Computed values

An In atom (bonded to 6 O; 3.39 Å from the defect) at interstitial H (charge -1; as H on metal; nearest metals In at 1.8 Å, In at 1.9 Å, Zn at 2.6 Å, Ga at 2.8 Å and In at 3.4 Å) in InGaZnO<sub>4</sub> (amorphous, low density, 5.24 g/cm³) was studied in DFT-r2SCAN (remark: such values missed their lab check, which had only other elements; a learned potential made the glass; usually not the lowest form at this charge; includes a lasting rearrangement of the glass), where its ¹¹⁵In NMR quadrupolar coupling parameter C_Q equals 79 MHz and its quadrupolar asymmetry parameter η<sub>Q</sub> equals 0.66.